Compound	Symmetry	Method	Remark	Result
rhombohedral SrFe₃Cl₁₂	#161	r2SCAN+U+rVV10	-	nearest-neighbour bond length d(Fe–Cl) 2.15 Å; nearest-neighbour bond length d(Sr–Cl) 2.97 Å
A15 Ta₃Sb	-	DFT-r2SCAN	-	Ta–Ta nearest-neighbor distance 2.63 Å; nearest-neighbour bond length d(Ta–Sb) 2.95 Å
Ca2Mg5Si8O22(OH)2	C2/m	DFT-r2SCAN	-	electric field gradient (EFG) Vzz at calcium nuclei 4.40 ×10²¹ V/m²; asymmetry parameter of the electric field gradient at Ca 0.97; magnitude of CQ(Ca) 4.34 MHz; frequency of the uppermost Ca NQR line 0.835 MHz; electric field gradient (EFG) Vzz at hydrogen nuclei 4.58 ×10²¹ V/m²; asymmetry parameter of the electric field gradient at H 0.00
NaBeMnSe3	Cmcm	DFT-HSE06	-	computed bandgap 0.00 eV
monoclinic Sc₂Pd₂GaAl₃	#8	DFT-r2SCAN	-	electric field gradient (EFG) Vzz at gallium nuclei 3.58 ×10²¹ V/m²; asymmetry parameter of the electric field gradient at Ga 0.04; magnitude of CQ(Ga) 14.8 MHz; frequency of the uppermost Ga NQR line 7.40 MHz
ScCu4Zn	F-43m	DFT-r2SCAN	metallic, and in good metals electrons carry most of the heat	bulk modulus divided by modulus of rigidity 2.29; longitudinal sound velocity vL 5.27 km s⁻¹; vt 2.77 km s⁻¹; Debye velocity 3.10 km s⁻¹; Debye temp. 387 K; minimum lattice thermal conductivity 1.1 W/mK
rhombohedral HfTiZn₁₇	#160	DFT-r2SCAN	-	N(EF) with SOC 0.28 per eV per atom; cohesive energy Ec including the spin-orbit interaction 1.98 eV per atom
CaPtO3	P6322	DFT-r2SCAN	-	compression modulus 108 GPa